| compound | symmetry | system | theory | computed band gap [eV] |
|---|---|---|---|---|
| BiPt<sub>2</sub> | P4/nmm | +1% equibiaxial strain in (100) | r2SCAN+rVV10 | 0.0 |